First-principles data

Crystal, Space group, System, Theory, Remark, Result, measured
amorphous oxide with a metal composition of In:Ga:Zn = 2:2:1, -, "O atom (bonded to 4 In; 3.74 Å from the defect) at interstitial H (charge +1; as a hydroxyl; nearest metals Zn at 2.5 Å, Zn at 2.6 Å, Ga at 2.7 Å, In at 2.7 Å and In at 2.9 Å)", r2SCAN, "not checked against measurements; a learned potential made the glass; without the cell's charged background, about 0.2 eV higher per unit of positive charge; with the core hole its sign may differ", initial-state O 1s core-level shift (CLS) from the mean O binding energy in the defect-free film 0.83 eV; change in the atom's initial-state O 1s binding energy on introducing the defect 0.18 eV, -
TiN(111) with a full monolayer of O at the next-layer N lattice sites and 1/3 ML H bonded to O, -, "MoO2Cl2 adsorbed, 0.93 nm² periodic slab, gas held at 10 Pa", transition-state theory on r2SCAN+rVV10, not checked against measurements; crowded by its periodic images; the adsorbed molecule is an ion, "log10(equilibrium coverage) of the molecularly adsorbed species at 250 °C, as a fraction of sites and with reactions neglected -1.3", -
polar Pca2₁ Hf0.5Zr0.5O2 containing Ca on 6.25% of cation sites together with compensating O-site vacancies on 3.12% of O sites, -, "0 GPa, one Hf15Zr15Ca2O62 quasirandom supercell, spatially uniform +P to −P switching, cross-plane oxygen motion through Pbcm", r2SCAN, not checked against measurements, "ΔEsw (switching barrier) 151.2 meV per formula unit; energy offset of the reversed-polarization state from the starting state, without dopant migration 1.3 meV per formula unit; ferroelectric polarization Ps along c, half of the total reversal 2P_s 65.0 μC/cm2", -
ZnSe, F-43m, "Ga on Zn's site at the coherent twin boundary on (111), a rotation twin, charge +1", HSE06 on r2SCAN geometries, not checked against measurements, "dopant segregation energy at the site closest to the fault plane, taken from the side of the polar fault with the lower dopant energy, negative values meaning segregation is favored 0.008 eV; minimum segregation energy over sites near the planar fault, for the side of the polar fault on which the defect has the lower energy, negative if bound to the fault -0.003 eV", -
"dried a-SiO2 with strained, exposed Si atoms and 1.4 free OH groups per nm²", -, "C atom (in C6H10; bonded to 2 H and 2 C; one of 2 alike) of reacted 3-hexyne (inserted into a surface Si-O bond), θ = 0.69 nm⁻²", HSE06 ΔSCF on r2SCAN+rVV10 geometries, "its lab check passed, but had no case like this; one small patch, and a learned potential made the glass; the surface is metastable, as it has a lower form; other products may be lower", BE(C 1s) relative to E_vac of the surface prior to adsorption (single-line experimental calibration) 290.65 eV, -
amorphous WO3 with 4.1 OH/nm² (model of the native oxide on W), -, "reaction O-H* + Ru(EtCp)2 → O-Ru(EtCp)* + EtCpH (Ru(EtCp)2 = bis(ethylcyclopentadienyl)ruthenium) at a full inhibitor layer of acetic acid (bound by AcOH + OH* → C2H3O2* + H2O; 3.4 per nm²), in-plane cell area 1.46 nm²", HSE06-D3(BJ)//r2SCAN+rVV10, not checked against measurements; its electronic state is in doubt; one patch of a glass that a learned potential made, "reaction energy with the products still adsorbed, referenced to the separated reactants 0.82 eV; energy of the separated products relative to the separated reactants 0.92 eV", -
AlB2-type tantalum diboride, -, -, rev-vdW-DF2, not checked against measurements, formation energy per atom -0.65 eV atom⁻¹, formation enthalpy -52 kcal/mol (hexagonal)
"InGaZnO4 (amorphous, low density, 5.53 g/cm³)", -, "Zn atom (bonded to 4 O; to 3 O without the defect; 2.54 Å from the defect) at interstitial H (charge -1; as a hydroxyl; nearest metals Zn at 2.5 Å, Zn at 2.5 Å, In at 2.6 Å, Ga at 2.7 Å and Ga at 2.9 Å)", LAK on r2SCAN geometries, "such values missed their lab check; a learned potential made the glass; metals trap two of the electrons, and in HSE06 such forms are almost never as stable as charge +1", C_Q (e²qQ/h) of ⁶⁷Zn -32.1 MHz, -
gaseous hydrogen cyanide (HCN), -, "C atom (bonded to H and N), molecule in isolation", r2SCAN+rVV10, -, interatomic distance between bonded C and H atoms 1.07 angstrom; interatomic distance between bonded C and N atoms 1.15 angstrom, -
gaseous MoF2(NH2)⁻, -, "triplet, anion of: amidodifluoromolybdenum", ωB97X-D3(BJ), a ground state's spin is unsure, distance from the molybdenum centre to a ligand fluorine atom 1.920 angstrom; d(Mo–N) 1.948 angstrom; F–Mo–F interatomic angle 120 °; F–Mo–N valence angle 120 °, -
orthorhombic nickel monosilicide, "Pnma, #62", Co-on-Ni substitution, PBEsol, not checked against measurements, "change in defect formation energy at -1.5% volumetric strain under hydrostatic deformation -12 meV; change in defect formation energy at +1.5% volumetric strain under hydrostatic deformation 12 meV; change in defect formation energy at -2% biaxial strain in the (001) plane -74 meV; change in defect formation energy at +2% biaxial strain in the (001) plane 57 meV; strain-induced shift in formation energy, uniaxial stress along [100], ε = -1% -1 meV; strain-induced shift in formation energy, uniaxial stress along [100], ε = +1% 2 meV", -
the gas-phase abstraction Ni(acac)2 + CH3 → Ni(CH3C(O)CHC(CH2)O)(acac) + CH4, -, acac: acetylacetonate, PW6B95-D3(BJ)//ωB97X-D3(BJ), the same calculation in ωB97M-V missed its lab check on transition metals' reaction enthalpies; a ground state's spin is unsure, enthalpy change from reactants to products at 298 K -53.2 kJ mol⁻¹, -
SiH2F2* dissociation to SiHF2* + H* at the (0001) surface of ruthenium, -, -, optB88-vdW//rev-vdW-DF2, the same calculation in rev-vdW-DF2 missed its lab check; it probably has a faster way to split; no saddle was found on the path; a reactant or product has no intact minimum, "maximum energy along the proposed reaction path, relative to the gas-phase reactant -0.27 eV", -
adsorbate-free Si(001)-(2x1), -, "band of the wag of SiH2 bonded to C and Si (mixed with the C-Si stretch of SiH2 bonded to C and Si; one mode per cell) at the reacting site after the step Si2H6(g) → Si2H5* + H* (at the two atoms of one dimer (bare Si and bare C)), 2.4 nm² per periodic cell", r2SCAN+rVV10, "not checked against measurements; this method's intensities are noisy on Si and Ge, and weak ones by twofold or more; the product may have lower forms", absolute IR intensity A per cell (E-field perpendicular to the surface) 20 km/mol, -
AlN(10-10) with one NH2 on each surface Al atom and one H on each surface N atom, -, "Cl atom (in ClH2Si; bonded to Si; accepting 3 H bonds from N) of the adsorbed product of the step N-H* + SiH2Cl2 → N-SiH2Cl* + HCl, θ = 1.08 nm⁻²", r2SCAN on r2SCAN+rVV10 geometries, the product may have lower forms, initial-state Bader charge of Cl (no core hole) -0.79 e; q_Bader(Cl) with the core hole (hole charge included) 0.00 e; Bader electrons gained by the adsorbate upon core-hole creation (overestimates the charge transfer) 0.18, -
amorphous InZnO_x (In/Zn = 1/2), -, "Zn atom (bonded to 4 O; 3.19 Å from the defect) at interstitial H (charge -1; as a hydroxyl; nearest metals Zn at 2.5 Å, Zn at 2.5 Å, Zn at 2.7 Å, In at 2.9 Å and Zn at 3.1 Å)", LAK on r2SCAN geometries, "such values missed their lab check; a learned potential made the glass; it may ionize in a larger cell; metals trap two of the electrons, and in HSE06 such forms are almost never as stable as charge +1; includes a lasting rearrangement of the glass", C_Q (e²qQ/h) of ⁶⁷Zn 28.7 MHz, -
wurtzite Al0.67Sc0.33N with B on 8.33% of the cation sites, -, "stress-free, one quasi-random Al28Sc16B4N48 cell", r2SCAN, -, √(C33^D/ρ) 8.19 km/s, -
free pair of neutral arsenic and tellurium atoms, -, "lowest potential curve found, separated-atom asymptote set to zero", scalar-relativistic LDA, not checked against measurements; the basis may hold a barely bound electron too tightly, interaction energy at a separation of 0.4 Å 4857.3 eV, -
reaction MoO(acac)2* → Mo(acac)2* + O* on Mo(321), -, acac: acetylacetonate, r2SCAN+rVV10//rev-vdW-DF2, this method puts whole depositions too far uphill, ΔrE for separately adsorbed species -0.10 eV, -
polar orthorhombic hafnium dioxide, "Pca21, #29", "N diffusing interstitially, path: the lowest for long-range travel along one line, charge -3", HSE06, depends on the cell's size; not checked against measurements, barrier height for migration 1.43 eV, -
"fluorinated anatase TiO2(101), with 10.3 F per nm²", -, "reaction Ti(acac)3* + F* + Sn(acac)2(g) → Ti(acac)4* + SnF(acac)(g) at a top Ti atom (originally bonded to 4 O and 2 F), 1.16 nm² cell", RPBE//r2SCAN+rVV10, not checked against measurements; a state may be metastable; crowded by its periodic images, energy of reaction for ligand uptake 0.43 eV, -
elemental barium, "Cmcm, #63", "at the r2SCAN equilibrium geometry, lattice constants ordered a < c < b", r2SCAN, the structure isn't fully relaxed; the lattice has imaginary phonons at 295 K in one or more functionals, mean Fermi velocity vF 2.99 ×10⁵ m/s, -
free-standing (111) slab of polar orthorhombic (Pca21) Hf0.5Zr0.5O2 with 5 cation layers, -, "polarization along the c axis, alternating Hf/Zr layers, per 45 Å² surface cell: 4 adsorbed H2O per side, 1 H⁺ moved from the positive to the negative side", r2SCAN on r2SCAN+rVV10 geometries, not checked against measurements; some molecules are loosely bound and turn easily; sensitive to the arrangement of H, electron potential energy in vacuum outside the positive polar surface minus that outside the negative one 0.68 eV, -
KGa, "Pnma, #62", r2SCAN-optimized geometry with lattice parameters b < c < a, LAK, -, mean Fermi velocity vF 5.10 ×10⁵ m/s, -
"fluorinated wurtzite ZnO(10-10), with 11.9 F per nm²", -, "reaction Zn(C2H5)2* → Zn vacancy + Zn(C2H5)2(g) at a top Zn atom (originally bonded to 4 F and 1 O), 1.34 nm² cell", RPBE//r2SCAN+rVV10, "not checked against measurements; a state may be metastable; the surface is metastable, as it has a lower form", ΔE_des of the etch product -0.01 eV, -
P63mc 4H-SiC with 2.08% In occupancy of the Si sublattice (1.0×10²¹ cm⁻³), -, "ordered neutral h-site dopants, 4 C neighbors, undoped-host lattice (r2SCAN), site sym. 3m, w/o SOC", LAK on r2SCAN geometries, "not checked against measurements; another form is close in energy, and other methods may prefer it", "VBM energy of the doped crystal relative to the pristine VBM, after alignment at the host cores 0.137 eV; remaining spectral weight at the top of the valence band 72 %; VBM weight on In 6.4 %; Ev(minority spin) − Ev(majority spin) 0.032 eV; shift of the conduction band minimum on doping, referenced to the host atomic cores 0.072 eV; Bloch character retained by the conduction band edge 97 %", -
reaction Ir(acac)(CO)2* + O* → Ir(CH3C(O)CC(CH3)O)(CO)2* + OH* on Ir(111), -, acac: acetylacetonate, harmonic transition-state theory on RPBE//rev-vdW-DF2, -, "log10 of the forward rate constant in s⁻¹ at 200 °C, per site at unit coverages -8.9; log10 of the forward rate constant in s⁻¹ at 300 °C, per site at unit coverages -5.3; log10 of the forward rate constant in s⁻¹ at 400 °C, per site at unit coverages -2.7; common logarithm of the rate constant of the back reaction in s⁻¹ per site, at 300 °C and unit coverages -0.3", -
gas-phase reaction Zr(vinyl)(NMe2)3 → ZrH(NMe2)3 + C2H2, -, -, ωB97M-V//PBE0-D3(BJ), not checked against measurements, "reaction enthalpy change, ΔH_rxn (298 K) 176.9 kJ mol⁻¹; reaction Gibbs free energy at 298 K and 1 bar 138 kJ mol⁻¹; reaction Gibbs free energy at 500 K and 1 bar 109 kJ mol⁻¹; reaction Gibbs free energy at 700 K and 1 bar 79 kJ mol⁻¹", -
GaN(10-10) surface with one OH on every surface Ga atom and one H on every surface N atom, -, "etch step *Ga + *NH2 + HF(g) → *Ga-F + NH3(g) (HF turning NH2 into NH3; once the site has reacted with 1 HF), A_cell = 0.99 nm²", HSE06-D3(BJ)//r2SCAN+rVV10, not checked against measurements; a better way to the gas may need less, desorption energy E_des of the volatile product 0.58 eV, -
tetragonal (P42/nmc) ZrO2 with Mg on 6.25% of the cation sites and compensating vacancies on 3.12% of the O sites, -, "stress-free, one quasi-random Zr30Mg2O62 cell", r2SCAN+rVV10, this method missed its lab check, relative energy with respect to the ferroelectric Pca2_1 phase -15.0 meV per formula unit, -
Ni(tmeda)(C2H4)Cl adsorbed on Ni(111), -, tmeda: tetramethylethylenediamine, rev-vdW-DF2, "some starts fell apart, so it may be short-lived", "minimum Ni(ads)-Ni(surf) bond distance 2.33 angstrom; d(C_ads–Ni_surf), shortest 2.03 angstrom; d(Cl_ads–Ni_surf), shortest 2.29 angstrom; nickel–carbon bond length in the adsorbate 2.06 angstrom; r_max(C–C), adsorbate-internal bonds 1.53 angstrom; nickel–nitrogen bond length in the adsorbate 2.13 angstrom", -
β-trisilicon tetranitride, -, vanadium-on-Si substitution, G0W0@r2SCAN + r2SCAN relaxation energies, less sure for a partly filled d or f shell; the host's gap may be too narrow; not converged with the cell's size; not checked against measurements, (+1/0) level relative to the valence band maximum 1.76 eV, -